Computed values

## adsorbate-free Si(100) with buckled Si-Si dimers in a p(2×2) arrangement, Si atom (in F3Si; bonded to 3 F, and to Si of the surface) of reacted SiF4 (split into F3Si (on Si) and F (on Si)), adsorbed at a surface density of 0.85 × 10¹⁴ per cm²
r²SCAN+rVV10 results
remark: other products may be lower
shortest bond length Si-F: 1.58 Å
longest bond length Si-F: 1.59 Å
bond length Si-Si (to the surface): 2.31 Å
height above the adsorbate-free surface's top heavy atom: 1.7 Å